Simulation summary

bare (110) face of InP, O atom (in ClMoO2; bonded to Mo, and to In of the surface; one of 2 alike) of the adsorbed product of the step MoO2Cl2 → MoO2Cl* + Cl*, coverage = 0.68/nm2
functional: PBEsol ΔSCF on r2SCAN+rVV10 geometries
remark: its lab check passed, but had no case like this; the product may have lower forms; less sure, as electrons probably drifted into a level that the hole pulls down
O 1s binding energy (referenced to the vacuum level of the adsorbate-free surface, calibrated to one measured line): 536.00 eV